Calculated properties

(2×1)-reconstructed Si(100) surface with each dimer atom capped by a single H, etch step (*Si)2(*SiH)SnF + HF(g) → (*Si)(*SiH)SnF2 + *SiH (HF breaking the Sn-Si back bond; Sn in place of the reacting Si atom), periodic slab with a lateral area of 1.18 nm² | r²SCAN+rVV10 | dipole change Δμ per cell along the outward surface normal (TS minus starting surface) -0.11 e Å | Hirshfeld charge of the reacting Si in the TS -0.03 e | Hirshfeld charge of the reacting Sn in the TS 0.40 e | Hirshfeld charge of the reacting F in the TS -0.18 e | Hirshfeld charge of the reacting H in the TS 0.03 e | Δμz per cell (surface with adsorbed products − initial surface, z pointing out of the surface) -0.22 e Å